Relaxed structures from a DFT study of the Mo-terminated A15 Mo3Si(001) / 7 F atoms per nm² / Mo2Si-terminated A15 Mo3Si(001) junction

They can include metastable forms and reference structures, such as a clean host or a free molecule. Learned potentials proposed many of the starting structures, and made any amorphous part.

The stack (F5Mo84Si28), relaxed in r2SCAN under constraints:
117
Lattice="6.9069 0 0 -3.4535 10.3604 0 0 0 37" pbc="T T F"
Mo 1.727 1.727 6.5
Mo -1.727 5.18 6.5
Mo 1.727 8.634 6.5
Si 0 0 7.721
Mo 4.317 0.863 7.721
Mo -0.863 2.59 7.721
Si 3.453 3.453 7.721
Mo 0.863 4.317 7.721
Mo 2.59 6.044 7.721
Si 0 6.907 7.721
Mo -2.59 7.77 7.721
Mo -0.863 9.497 7.721
Mo 1.727 1.727 8.942
Mo -1.727 5.18 8.942
Mo 1.727 8.634 8.942
Si 3.453 0 10.163
Mo 6.044 0.863 10.163
Mo 4.317 2.59 10.163
Si 0 3.453 10.163
Mo 2.59 4.317 10.163
Mo 0.863 6.044 10.163
Si 3.453 6.907 10.163
Mo -0.863 7.77 10.163
Mo -2.59 9.497 10.163
Mo 1.725 1.735 11.419
Mo -1.721 5.183 11.448
Mo 1.717 8.621 11.416
Mo 4.317 0.856 12.576
Mo -0.865 2.596 12.595
Si 3.449 3.467 12.593
Mo 0.855 4.323 12.612
Mo 2.583 6.046 12.599
Si -0.005 6.899 12.642
Mo -2.584 7.768 12.591
Mo -0.857 9.502 12.575
Si 3.454 10.348 12.578
Mo 1.729 1.712 13.889
Mo 1.716 8.643 13.896
Mo 5.157 5.174 13.96
Mo 6.019 0.846 14.962
Mo 4.321 2.547 14.96
Si 0.047 3.409 15.026
Mo 2.599 4.312 15.032
Mo 0.886 5.991 15.014
Si 3.415 6.926 14.981
Mo -0.868 7.826 14.96
Mo -2.597 9.474 14.987
Si -0.016 10.359 15.015
Mo 1.721 1.688 16.484
Mo 1.711 8.657 16.47
Mo -1.537 4.994 16.568
F -0.302 6.738 16.72
Si 6.82 0.018 17.208
Si 3.524 3.326 17.22
Mo -1.05 9.524 17.307
Mo 4.241 0.783 17.415
Mo -0.781 2.565 17.368
Mo 1.096 4.323 17.433
F 4.316 6.003 17.989
F 2.693 7.805 18.078
F 1.197 6.159 18.538
F -1.143 7.808 18.603
Mo 0.703 0.737 19.41
Mo 2.497 2.545 19.375
Mo 4.338 4.338 19.432
Mo 2.314 9.344 19.412
Si -0.05 3.401 19.573
Mo -0.714 5.971 19.565
Si -0.149 10.351 19.595
Mo 5.083 1.719 20.315
Mo 1.651 5.11 20.466
Mo -1.905 8.532 20.497
Si 3.402 3.415 21.74
Mo 4.252 6.038 21.746
Si 3.352 10.329 21.744
Mo 2.517 0.819 21.837
Mo 0.795 2.54 21.821
Mo -0.929 4.288 21.837
Si -0.005 6.885 21.78
Mo 2.573 7.732 21.806
Mo 0.821 9.432 21.772
Mo 5.105 1.685 22.883
Mo 1.692 5.129 22.923
Mo -1.791 8.601 22.915
Mo 0.8 0.806 24.204
Mo 2.535 2.55 24.204
Si -0.062 3.396 24.242
Mo 4.249 4.265 24.19
Mo -0.915 6.001 24.181
Si 3.402 6.859 24.221
Mo 0.805 7.722 24.216
Mo 2.536 9.452 24.192
Si -0.045 10.314 24.228
Mo 5.122 1.68 25.419
Mo 1.669 5.133 25.419
Mo -1.785 8.586 25.419
Mo 2.532 0.816 26.64
Mo 0.805 2.543 26.64
Si 3.395 3.406 26.64
Mo -0.922 4.27 26.64
Mo 4.259 5.996 26.64
Si -0.058 6.86 26.64
Mo 2.532 7.723 26.64
Mo 0.805 9.45 26.64
Si 3.395 10.313 26.64
Mo 5.122 1.68 27.861
Mo 1.669 5.133 27.861
Mo -1.785 8.586 27.861
Mo 0.805 0.816 29.082
Mo 2.532 2.543 29.082
Si -0.058 3.406 29.082
Mo 4.259 4.27 29.082
Mo -0.922 5.996 29.082
Si 3.395 6.86 29.082
Mo 0.805 7.723 29.082
Mo 2.532 9.45 29.082
Si -0.058 10.313 29.082

The stack (F5Mo84Si28), relaxed in r2SCAN under constraints:
117
Lattice="6.9069 0 0 -3.4535 10.3604 0 0 0 37" pbc="T T F"
Mo 1.727 1.727 6.5
Mo -1.727 5.18 6.5
Mo 1.727 8.634 6.5
Si 0 0 7.721
Mo 4.317 0.863 7.721
Mo -0.863 2.59 7.721
Si 3.453 3.453 7.721
Mo 0.863 4.317 7.721
Mo 2.59 6.044 7.721
Si 0 6.907 7.721
Mo -2.59 7.77 7.721
Mo -0.863 9.497 7.721
Mo 1.727 1.727 8.942
Mo -1.727 5.18 8.942
Mo 1.727 8.634 8.942
Si 3.453 0 10.163
Mo 6.044 0.863 10.163
Mo 4.317 2.59 10.163
Si 0 3.453 10.163
Mo 2.59 4.317 10.163
Mo 0.863 6.044 10.163
Si 3.453 6.907 10.163
Mo -0.863 7.77 10.163
Mo -2.59 9.497 10.163
Mo 1.726 1.725 11.429
Mo 1.729 8.632 11.437
Mo 5.179 5.179 11.45
Mo 4.312 0.854 12.607
Mo -0.859 2.598 12.603
Si 3.451 3.454 12.589
Mo 0.863 4.31 12.596
Mo 2.6 6.044 12.565
Si -0.001 6.907 12.579
Mo 4.314 7.771 12.577
Mo -0.858 9.5 12.597
Si -3.452 10.358 12.59
Mo 1.733 1.718 13.907
Mo 5.162 5.188 13.937
Mo 1.737 8.621 13.918
Mo 0.825 6.024 14.905
Mo -0.848 7.782 14.939
Mo 6.037 0.853 14.994
Mo 4.349 2.587 14.989
Mo 2.585 4.327 14.981
Si 3.444 6.891 15.008
Mo -2.578 9.497 14.98
Si 3.417 0.002 15.064
Si 0.032 3.428 15.052
Mo 1.736 1.714 16.515
Mo 1.475 8.573 16.466
Mo -1.448 5.164 16.578
F 3.149 7.176 16.711
Si 3.556 3.444 17.192
Mo 1.047 4.504 17.323
Si 3.35 10.281 17.257
Mo 4.28 0.762 17.406
Mo -0.795 2.58 17.417
Mo -1.086 9.385 17.441
F -1.575 7.082 17.652
F 1.03 6.854 17.761
F 3.042 5.869 18.782
Mo 0.823 0.899 19.33
Mo 2.59 2.622 19.331
Mo 4.52 4.458 19.336
Mo -0.589 6.162 19.252
Mo 1.003 8.317 19.389
Si 0.13 3.559 19.493
Si 3.334 0.149 19.561
F 3.196 8.212 19.554
Mo 5.254 1.827 20.275
Mo 1.842 5.265 20.362
Mo -1.712 8.731 20.359
Si 0.094 7.038 21.606
Si 0.046 0.133 21.672
Si 3.545 3.551 21.664
Mo -0.768 4.447 21.73
Mo 4.423 6.163 21.715
Mo 2.707 7.875 21.67
Mo 2.657 0.988 21.801
Mo 0.938 2.712 21.772
Mo 0.936 9.607 21.78
Mo 5.263 1.853 22.82
Mo 1.823 5.314 22.831
Mo -1.624 8.759 22.839
Mo 0.934 0.985 24.132
Mo 2.682 2.732 24.128
Mo 4.4 4.442 24.11
Mo -0.763 6.178 24.104
Si 3.54 7.042 24.126
Mo 0.95 7.88 24.108
Mo 2.689 9.617 24.116
Si 3.552 0.13 24.174
Si 0.082 3.582 24.162
Mo 5.268 1.852 25.338
Mo 1.815 5.305 25.338
Mo -1.639 8.759 25.338
Si 0.088 0.125 26.559
Mo 2.678 0.989 26.559
Mo 0.952 2.715 26.559
Si 3.542 3.579 26.559
Mo -0.775 4.442 26.559
Mo 4.405 6.169 26.559
Si 0.088 7.032 26.559
Mo 2.678 7.895 26.559
Mo 0.952 9.622 26.559
Mo 5.268 1.852 27.78
Mo 1.815 5.305 27.78
Mo -1.639 8.759 27.78
Si 3.542 0.125 29.001
Mo 0.952 0.989 29.001
Mo 2.678 2.715 29.001
Si 0.088 3.579 29.001
Mo 4.405 4.442 29.001
Mo -0.775 6.169 29.001
Si 3.542 7.032 29.001
Mo 0.952 7.895 29.001
Mo 2.678 9.622 29.001

The stack (F5Mo84Si28), relaxed in r2SCAN under constraints:
117
Lattice="6.9069 0 0 -3.4535 10.3604 0 0 0 37" pbc="T T F"
Mo 1.727 1.727 6.5
Mo -1.727 5.18 6.5
Mo 1.727 8.634 6.5
Si 0 0 7.721
Mo 4.317 0.863 7.721
Mo -0.863 2.59 7.721
Si 3.453 3.453 7.721
Mo 0.863 4.317 7.721
Mo 2.59 6.044 7.721
Si 0 6.907 7.721
Mo -2.59 7.77 7.721
Mo -0.863 9.497 7.721
Mo 1.727 1.727 8.942
Mo -1.727 5.18 8.942
Mo 1.727 8.634 8.942
Si 3.453 0 10.163
Mo 6.044 0.863 10.163
Mo 4.317 2.59 10.163
Si 0 3.453 10.163
Mo 2.59 4.317 10.163
Mo 0.863 6.044 10.163
Si 3.453 6.907 10.163
Mo -0.863 7.77 10.163
Mo -2.59 9.497 10.163
Mo 1.726 1.725 11.429
Mo -1.721 5.179 11.439
Mo 1.72 8.639 11.443
Mo 4.314 0.856 12.598
Mo -0.863 2.592 12.61
Si 3.447 3.462 12.58
Mo 0.859 4.299 12.582
Mo 2.581 6.041 12.581
Si 0.001 6.913 12.604
Mo -2.583 7.775 12.589
Mo -0.86 9.506 12.593
Si -3.448 10.348 12.593
Mo 1.722 1.723 13.905
Mo -1.709 5.161 13.913
Mo 1.724 8.647 13.938
Mo 0.887 6.036 14.931
Si 3.471 6.901 14.93
Mo 6.027 0.874 14.98
Mo 4.335 2.574 14.966
Mo 2.624 4.334 14.986
Mo -0.868 7.791 14.981
Mo -2.613 9.473 15.02
Si 3.394 0.022 15.052
Si 0.067 3.458 15.065
Mo 1.719 1.732 16.513
Mo -1.514 5.022 16.524
Mo 1.436 8.772 16.523
F 1.189 6.639 16.956
F -1.122 7.006 17.06
Si 6.791 0.04 17.235
Si 3.531 3.414 17.209
Mo 4.263 0.85 17.419
Mo -0.811 2.621 17.394
Mo 1.127 4.575 17.443
Mo -1.18 9.411 17.489
F 2.386 8.17 18.265
F 2.772 5.798 18.582
F -2.304 7.866 18.73
Mo 2.422 2.698 19.34
Mo 4.346 4.553 19.35
Mo -0.884 6.33 19.295
Mo 0.667 0.953 19.364
Si -0.037 3.693 19.497
Si 3.235 0.23 19.561
Mo 0.883 8.221 19.579
Mo 5.082 1.943 20.277
Mo 1.669 5.393 20.367
Mo -1.814 8.862 20.488
Si 6.758 0.177 21.681
Si 3.35 3.649 21.686
Mo 4.208 6.274 21.718
Si -0.12 7.085 21.708
Mo 2.471 1.074 21.819
Mo 0.751 2.797 21.779
Mo -0.967 4.539 21.75
Mo 2.467 7.948 21.788
Mo 0.745 9.691 21.811
Mo 5.079 1.941 22.844
Mo 1.627 5.386 22.859
Mo -1.838 8.853 22.911
Mo 4.21 4.525 24.142
Si 3.362 0.231 24.211
Mo 0.743 1.075 24.155
Mo 2.485 2.818 24.159
Si -0.11 3.667 24.188
Mo -0.961 6.26 24.16
Si 3.348 7.11 24.177
Mo 0.75 7.98 24.157
Mo 2.491 9.717 24.175
Mo 5.075 1.943 25.38
Mo 1.622 5.397 25.38
Mo -1.832 8.85 25.38
Si 6.802 0.217 26.601
Mo 2.485 1.08 26.601
Mo 0.759 2.807 26.601
Si 3.349 3.67 26.601
Mo -0.968 4.533 26.601
Mo 4.212 6.26 26.601
Si -0.105 7.124 26.601
Mo 2.485 7.987 26.601
Mo 0.759 9.714 26.601
Mo 5.075 1.943 27.822
Mo 1.622 5.397 27.822
Mo -1.832 8.85 27.822
Si 3.349 0.217 29.043
Mo 0.759 1.08 29.043
Mo 2.485 2.807 29.043
Si -0.105 3.67 29.043
Mo 4.212 4.533 29.043
Mo -0.968 6.26 29.043
Si 3.349 7.124 29.043
Mo 0.759 7.987 29.043
Mo 2.485 9.714 29.043

The stack (F5Mo84Si28), relaxed in r2SCAN under constraints:
117
Lattice="6.9069 0 0 -3.4535 10.3604 0 0 0 37" pbc="T T F"
Mo 1.727 1.727 6.5
Mo -1.727 5.18 6.5
Mo 1.727 8.634 6.5
Si 0 0 7.721
Mo 4.317 0.863 7.721
Mo -0.863 2.59 7.721
Si 3.453 3.453 7.721
Mo 0.863 4.317 7.721
Mo 2.59 6.044 7.721
Si 0 6.907 7.721
Mo -2.59 7.77 7.721
Mo -0.863 9.497 7.721
Mo 1.727 1.727 8.942
Mo -1.727 5.18 8.942
Mo 1.727 8.634 8.942
Si 3.453 0 10.163
Mo 6.044 0.863 10.163
Mo 4.317 2.59 10.163
Si 0 3.453 10.163
Mo 2.59 4.317 10.163
Mo 0.863 6.044 10.163
Si 3.453 6.907 10.163
Mo -0.863 7.77 10.163
Mo -2.59 9.497 10.163
Mo 1.726 1.721 11.424
Mo -1.722 5.178 11.426
Mo 1.718 8.633 11.451
Mo 4.316 0.855 12.593
Mo -0.86 2.595 12.609
Si 3.456 3.463 12.574
Mo 0.858 4.316 12.595
Mo 2.585 6.043 12.571
Si 0.002 6.911 12.613
Mo -2.589 7.774 12.572
Mo -0.863 9.496 12.618
Si -3.448 10.354 12.6
Mo 1.714 1.742 13.883
Mo -1.704 5.178 13.904
Mo 1.743 8.636 13.951
Mo 4.33 2.589 14.949
Si 3.481 6.879 14.879
Si 3.431 0.087 14.991
Mo 6.037 0.86 15.022
Mo 2.588 4.353 14.964
Mo 0.856 6.044 15.036
Mo -0.881 7.772 14.987
Mo -2.619 9.53 15.014
Si 0.05 3.465 15.063
Mo 1.624 1.731 16.446
Mo 1.406 8.831 16.441
Mo -1.603 5.066 16.464
F -0.473 8.251 17.049
F 1.405 6.662 17.142
Si 3.418 3.385 17.16
F -2.169 10.148 17.178
Mo 5.984 2.556 17.324
Mo 4.23 0.809 17.399
F 3.136 8.532 17.389
Mo 1.054 4.442 17.492
F -2.08 6.681 17.55
Mo 0.648 0.641 19.14
Mo 2.349 2.303 19.27
Mo -1.131 5.815 19.261
Mo 2.337 9.184 19.289
Mo 4.117 4.133 19.398
Mo 0.672 7.511 19.368
Si -0.248 10.081 19.426
Si -0.157 3.283 19.491
Si 3.216 6.655 19.543
Mo 4.997 1.482 20.204
Mo 1.501 4.977 20.318
Mo -1.948 8.379 20.352
Si 3.233 10.139 21.613
Mo 2.372 0.645 21.698
Mo 0.645 2.353 21.728
Si 3.226 3.207 21.688
Si -0.236 6.667 21.687
Mo 0.642 9.283 21.746
Mo -1.083 4.088 21.761
Mo 4.083 5.803 21.793
Mo 2.342 7.547 21.778
Mo 4.962 1.492 22.786
Mo 1.499 4.947 22.837
Mo -1.955 8.413 22.812
Mo 0.632 0.619 24.111
Mo 2.373 2.361 24.115
Mo 4.087 4.073 24.125
Mo -1.079 5.824 24.142
Mo 0.624 7.541 24.13
Mo 2.374 9.281 24.118
Si -0.218 10.142 24.142
Si -0.228 3.215 24.154
Si 3.228 6.68 24.169
Mo 4.957 1.498 25.336
Mo 1.504 4.951 25.336
Mo -1.95 8.405 25.336
Mo 2.367 0.635 26.557
Mo 0.64 2.361 26.557
Si 3.23 3.225 26.557
Mo -1.086 4.088 26.557
Mo 4.094 5.815 26.557
Si -0.223 6.678 26.557
Mo 2.367 7.542 26.557
Mo 0.64 9.268 26.557
Si 3.23 10.132 26.557
Mo 4.957 1.498 27.778
Mo 1.504 4.951 27.778
Mo -1.95 8.405 27.778
Mo 0.64 0.635 28.999
Mo 2.367 2.361 28.999
Si -0.223 3.225 28.999
Mo 4.094 4.088 28.999
Mo -1.086 5.815 28.999
Si 3.23 6.678 28.999
Mo 0.64 7.542 28.999
Mo 2.367 9.268 28.999
Si -0.223 10.132 28.999

The stack (F5Mo84Si28), relaxed in r2SCAN under constraints:
117
Lattice="6.9069 0 0 -3.4535 10.3604 0 0 0 37" pbc="T T F"
Mo 1.727 1.727 6.5
Mo -1.727 5.18 6.5
Mo 1.727 8.634 6.5
Si 0 0 7.721
Mo 4.317 0.863 7.721
Mo -0.863 2.59 7.721
Si 3.453 3.453 7.721
Mo 0.863 4.317 7.721
Mo 2.59 6.044 7.721
Si 0 6.907 7.721
Mo -2.59 7.77 7.721
Mo -0.863 9.497 7.721
Mo 1.727 1.727 8.942
Mo -1.727 5.18 8.942
Mo 1.727 8.634 8.942
Si 3.453 0 10.163
Mo 6.044 0.863 10.163
Mo 4.317 2.59 10.163
Si 0 3.453 10.163
Mo 2.59 4.317 10.163
Mo 0.863 6.044 10.163
Si 3.453 6.907 10.163
Mo -0.863 7.77 10.163
Mo -2.59 9.497 10.163
Mo 1.725 1.728 11.433
Mo -1.721 5.18 11.415
Mo 1.721 8.634 11.441
Mo 4.323 0.862 12.608
Mo -0.864 2.598 12.609
Si 3.45 3.448 12.594
Mo 0.855 4.31 12.588
Mo 2.583 6.044 12.583
Si 0.012 6.906 12.616
Mo -2.57 7.772 12.576
Mo -0.851 9.505 12.584
Si -3.449 10.353 12.588
Mo 1.719 1.734 13.924
Mo 5.182 5.15 13.891
Mo 1.744 8.651 13.955
Si 3.474 6.895 14.893
Mo 6.02 0.901 14.99
Mo 4.291 2.573 15.037
Si 0.019 3.462 15.047
Mo 2.598 4.344 14.981
Mo 0.884 6.039 15.005
Mo -0.894 7.773 14.959
Mo -2.608 9.521 14.985
Si -0.045 10.345 14.999
Mo -1.617 5.143 16.399
Mo 1.707 1.771 16.549
Mo 1.777 8.621 16.558
F 1.175 6.64 17.116
F -1.165 7.147 17.086
Mo 4.202 0.753 17.306
Mo -0.976 9.261 17.26
Si 6.803 0.124 17.361
Mo -0.862 2.6 17.405
Mo 0.853 4.54 17.437
Mo 3.334 3.623 17.529
F 3.294 7.689 17.6
F 4.192 5.531 18.109
Mo 1.69 0.233 19.296
Si 0.98 2.807 19.282
Mo 3.316 8.813 19.331
Mo 5.221 4.058 19.442
Si 0.796 9.603 19.36
Mo 3.536 2.054 19.461
Si 0.118 5.735 19.691
F 2.909 6.718 19.705
Mo 6.016 1.154 20.173
Mo 2.462 4.687 20.316
Mo -0.918 8.005 20.373
Mo 3.413 0.327 21.69
Mo 1.681 2.049 21.705
Si 4.321 2.949 21.706
Mo -0.026 3.8 21.675
Mo 3.434 7.238 21.699
Mo 1.7 8.986 21.737
Si -2.656 9.851 21.656
Mo -1.747 5.561 21.758
Si 0.843 6.441 21.829
Mo 6.02 1.209 22.771
Mo 2.543 4.628 22.807
Mo -0.92 8.144 22.822
Mo 1.691 0.35 24.113
Mo 3.419 2.076 24.094
Si 0.82 2.939 24.13
Mo 5.143 3.803 24.107
Mo -0.038 5.536 24.128
Si 4.27 6.402 24.139
Mo 1.706 7.269 24.135
Mo 3.434 9.002 24.111
Si 0.839 9.859 24.133
Mo 6.013 1.217 25.325
Mo 2.56 4.671 25.325
Mo -0.894 8.124 25.325
Mo 3.423 0.354 26.546
Mo 1.696 2.081 26.546
Si 4.286 2.944 26.546
Mo -0.031 3.807 26.546
Mo -1.757 5.534 26.546
Si 0.833 6.398 26.546
Mo 3.423 7.261 26.546
Mo 1.696 8.988 26.546
Si -2.621 9.851 26.546
Mo 6.013 1.217 27.767
Mo 2.56 4.671 27.767
Mo -0.894 8.124 27.767
Mo 1.696 0.354 28.988
Mo 3.423 2.081 28.988
Si 0.833 2.944 28.988
Mo 5.15 3.807 28.988
Mo -0.031 5.534 28.988
Si 4.286 6.398 28.988
Mo 1.696 7.261 28.988
Mo 3.423 8.988 28.988
Si 0.833 9.851 28.988

The stack (F5Mo87Si29), relaxed in r2SCAN under constraints:
121
Lattice="6.9069 0 0 -3.4535 10.3604 0 0 0 37" pbc="T T F"
Mo 1.727 1.727 6.5
Mo -1.727 5.18 6.5
Mo 1.727 8.634 6.5
Si 0 0 7.721
Mo 4.317 0.863 7.721
Mo -0.863 2.59 7.721
Si 3.453 3.453 7.721
Mo 0.863 4.317 7.721
Mo 2.59 6.044 7.721
Si 0 6.907 7.721
Mo -2.59 7.77 7.721
Mo -0.863 9.497 7.721
Mo 1.727 1.727 8.942
Mo -1.727 5.18 8.942
Mo 1.727 8.634 8.942
Si 3.453 0 10.163
Mo 6.044 0.863 10.163
Mo 4.317 2.59 10.163
Si 0 3.453 10.163
Mo 2.59 4.317 10.163
Mo 0.863 6.044 10.163
Si 3.453 6.907 10.163
Mo -0.863 7.77 10.163
Mo -2.59 9.497 10.163
Mo 1.732 1.723 11.431
Mo 5.179 5.178 11.412
Mo 1.728 8.637 11.494
Mo 4.334 0.871 12.603
Mo -0.851 2.598 12.586
Si 3.457 3.448 12.628
Mo 0.865 4.316 12.595
Mo 2.598 6.028 12.552
Si 0.005 6.916 12.591
Mo -2.574 7.772 12.572
Mo -0.852 9.509 12.585
Si 3.455 10.338 12.627
Mo 1.733 1.762 13.882
Mo 5.175 5.175 13.854
Mo 1.69 8.618 13.994
Si 3.407 6.903 14.872
Mo -2.579 9.49 14.939
Si 3.427 0.054 14.997
Mo 6.05 0.925 14.972
Si -0.076 3.504 15.045
Mo 2.576 4.341 15.024
Mo 0.857 6.006 15.013
Mo -0.889 7.756 14.987
Mo 4.328 2.566 15.095
Mo 1.591 2.079 16.413
Mo 5.024 5.236 16.357
F 3.034 9.986 16.68
F -0.979 8.108 16.974
F 1.529 8.152 17.318
F 3.687 6.603 17.425
Mo 5.765 1.297 17.837
Mo 3.957 3.091 17.824
Si -0.339 3.914 17.82
Mo 2.128 4.939 17.785
Si 3.16 0.645 17.862
Mo 0.273 6.586 17.891
F -2.448 9.028 18.603
Mo 1.301 2.25 18.929
Mo 4.73 5.623 18.999
Mo 1.203 9.235 19.027
Si 6.428 0.535 20.246
Si 2.995 3.963 20.194
Mo 0.399 4.827 20.247
Si -0.474 7.418 20.228
Mo -1.335 10.002 20.202
Mo 3.851 1.385 20.29
Mo 5.608 3.09 20.25
Mo 2.113 6.559 20.281
Mo 3.821 8.239 20.346
Mo 1.27 2.235 21.435
Mo 4.716 5.673 21.444
Mo 1.246 9.166 21.442
Si 2.971 0.505 22.664
Mo 5.577 1.364 22.693
Mo 3.855 3.102 22.686
Si -0.461 3.957 22.681
Mo 2.129 4.812 22.687
Mo 0.386 6.545 22.681
Si 2.968 7.391 22.715
Mo -1.333 8.272 22.68
Mo -3.07 9.992 22.675
Mo 1.26 2.223 23.875
Mo 4.717 5.681 23.888
Mo 1.252 9.135 23.89
Si 6.44 0.499 25.146
Mo 3.845 1.361 25.113
Mo 5.576 3.091 25.119
Si 2.984 3.952 25.146
Mo 0.395 4.81 25.121
Mo 2.123 6.543 25.121
Si -0.467 7.406 25.144
Mo 3.849 8.271 25.115
Mo -1.33 10.002 25.116
Mo 1.259 2.226 26.348
Mo 4.712 5.68 26.348
Mo 1.259 9.133 26.348
Si 2.986 0.5 27.569
Mo 5.576 1.363 27.569
Mo 3.849 3.09 27.569
Si -0.468 3.953 27.569
Mo 2.122 4.816 27.569
Mo 0.396 6.543 27.569
Si 2.986 7.407 27.569
Mo -1.331 8.27 27.569
Mo -3.058 9.997 27.569
Mo 1.259 2.226 28.79
Mo 4.712 5.68 28.79
Mo 1.259 9.133 28.79
Si 6.439 0.5 30.011
Mo 3.849 1.363 30.011
Mo 5.576 3.09 30.011
Si 2.986 3.953 30.011
Mo 0.396 4.816 30.011
Mo 2.122 6.543 30.011
Si -0.468 7.407 30.011
Mo 3.849 8.27 30.011
Mo -1.331 9.997 30.011

One of the parted halves (F3Mo45Si15), relaxed in r2SCAN with the first 24 atoms held:
63
Lattice="6.9069 0 0 -3.4535 10.3604 0 0 0 37" pbc="T T F"
Mo 1.727 1.727 6.5
Mo -1.727 5.18 6.5
Mo 1.727 8.634 6.5
Si 0 0 7.721
Mo 4.317 0.863 7.721
Mo -0.863 2.59 7.721
Si 3.453 3.453 7.721
Mo 0.863 4.317 7.721
Mo 2.59 6.044 7.721
Si 0 6.907 7.721
Mo -2.59 7.77 7.721
Mo -0.863 9.497 7.721
Mo 1.727 1.727 8.942
Mo -1.727 5.18 8.942
Mo 1.727 8.634 8.942
Si 3.453 0 10.163
Mo 6.044 0.863 10.163
Mo 4.317 2.59 10.163
Si 0 3.453 10.163
Mo 2.59 4.317 10.163
Mo 0.863 6.044 10.163
Si 3.453 6.907 10.163
Mo -0.863 7.77 10.163
Mo -2.59 9.497 10.163
Mo 1.725 1.72 11.42
Mo -1.722 5.187 11.421
Mo 1.723 8.628 11.422
Mo 4.315 0.865 12.597
Mo -0.86 2.588 12.598
Si 3.455 3.456 12.578
Mo 0.861 4.306 12.605
Mo 2.583 6.039 12.592
Si 0.006 6.904 12.611
Mo -2.585 7.769 12.585
Mo -0.859 9.506 12.603
Si 3.451 10.353 12.589
Mo 1.733 1.725 13.911
Mo -1.705 5.167 13.901
Mo 1.721 8.65 13.914
Mo 6.035 0.865 14.991
Mo 4.328 2.595 14.979
Mo 2.601 4.315 14.996
Mo 0.866 6.04 15.045
Si 3.448 6.888 14.96
Mo -0.854 7.773 15.001
Mo -2.588 9.484 14.993
Si 0.013 3.455 15.079
Si 0 10.357 15.093
Mo 1.729 1.753 16.414
Mo 5.144 5.277 16.447
Mo 1.77 8.596 16.443
Si 4.281 7.832 17.177
Mo 5.957 2.575 17.325
Mo 2.649 5.986 17.28
Si 0.026 0.022 17.368
Mo 4.37 0.939 17.354
Si 3.448 3.46 17.394
Mo 0.93 4.289 17.407
Mo -0.853 9.438 17.409
Mo -0.08 7.001 17.571
F 1.157 5.999 18.948
F 3.412 0.067 19.031
F -0.021 3.419 19.026

One of the parted halves (F2Mo39Si13), relaxed in r2SCAN with the first 24 atoms held:
54
Lattice="6.9069 0 0 -3.4535 10.3604 0 0 0 37" pbc="T T F"
Mo 5.107 1.693 25.35
Mo 1.654 5.146 25.35
Mo -1.799 8.6 25.35
Mo 2.517 0.83 26.571
Mo 0.791 2.556 26.571
Si 3.381 3.42 26.571
Mo -0.936 4.283 26.571
Mo 4.244 6.01 26.571
Si -0.073 6.873 26.571
Mo 2.517 7.737 26.571
Mo 0.791 9.463 26.571
Si 3.381 10.327 26.571
Mo 5.107 1.693 27.792
Mo 1.654 5.146 27.792
Mo -1.799 8.6 27.792
Mo 0.791 0.83 29.013
Mo 2.517 2.556 29.013
Si -0.073 3.42 29.013
Mo 4.244 4.283 29.013
Mo -0.936 6.01 29.013
Si 3.381 6.873 29.013
Mo 0.791 7.737 29.013
Mo 2.517 9.463 29.013
Si -0.073 10.327 29.013
F 1.958 8.511 17.848
F 2.124 4.287 18.613
Si 3.27 0.032 19.458
Mo 0.808 0.794 19.468
Mo 2.526 2.493 19.506
Mo 2.335 9.365 19.464
Mo 5.111 1.614 20.404
Mo 1.753 5.215 20.507
Mo -1.963 8.681 20.472
Si 3.439 3.474 21.645
Si -0.062 6.862 21.566
Mo 0.787 2.595 21.656
Mo 2.542 7.695 21.677
Mo 0.791 9.429 21.716
Si 6.821 0.009 21.752
Mo 2.534 0.858 21.807
Mo -0.926 4.307 21.756
Mo 4.27 6.025 21.761
Mo 5.079 1.698 22.84
Mo 1.659 5.148 22.874
Mo -1.779 8.619 22.852
Mo 0.789 0.831 24.144
Mo 2.521 2.578 24.127
Si -0.081 3.407 24.133
Mo 4.242 4.288 24.123
Mo -0.923 6.017 24.112
Si 3.387 6.88 24.14
Mo 0.788 7.717 24.118
Mo 2.518 9.46 24.121
Si -0.06 10.324 24.169

One of the parted halves (F3Mo41Si14), relaxed in r2SCAN with the first 24 atoms held:
58
Lattice="6.9069 0 0 -3.4535 10.3604 0 0 0 37" pbc="T T F"
Mo 5.107 1.693 25.35
Mo 1.654 5.146 25.35
Mo -1.799 8.6 25.35
Mo 2.517 0.83 26.571
Mo 0.791 2.556 26.571
Si 3.381 3.42 26.571
Mo -0.936 4.283 26.571
Mo 4.244 6.01 26.571
Si -0.073 6.873 26.571
Mo 2.517 7.737 26.571
Mo 0.791 9.463 26.571
Si 3.381 10.327 26.571
Mo 5.107 1.693 27.792
Mo 1.654 5.146 27.792
Mo -1.799 8.6 27.792
Mo 0.791 0.83 29.013
Mo 2.517 2.556 29.013
Si -0.073 3.42 29.013
Mo 4.244 4.283 29.013
Mo -0.936 6.01 29.013
Si 3.381 6.873 29.013
Mo 0.791 7.737 29.013
Mo 2.517 9.463 29.013
Si -0.073 10.327 29.013
F 3.305 3.577 17.799
F 1.939 8.182 17.972
F -1.423 7.611 18.504
Mo 2.433 2.526 19.433
Si -0.055 3.439 19.385
Mo 4.414 4.289 19.396
Mo -0.864 5.917 19.447
Si 3.315 0.073 19.453
Mo 0.714 0.894 19.462
Mo 2.439 9.157 19.49
Mo -2.001 8.732 20.238
Mo 5.126 1.686 20.323
Mo 1.628 5.132 20.432
Si 3.411 3.436 21.678
Mo 4.27 6.034 21.656
Si -0.041 6.892 21.699
Mo 2.535 7.732 21.694
Mo 0.793 9.456 21.723
Si 6.819 0.005 21.752
Mo 2.52 0.841 21.783
Mo 0.797 2.562 21.783
Mo -0.915 4.276 21.798
Mo 5.09 1.698 22.835
Mo 1.666 5.14 22.841
Mo -1.795 8.602 22.805
Mo 2.524 2.565 24.139
Mo 4.237 4.285 24.135
Mo -0.93 6.017 24.126
Si 3.393 6.875 24.129
Mo 0.789 7.728 24.139
Mo 2.52 9.462 24.134
Mo 0.788 0.823 24.159
Si -0.072 3.415 24.185
Si -0.072 10.315 24.164
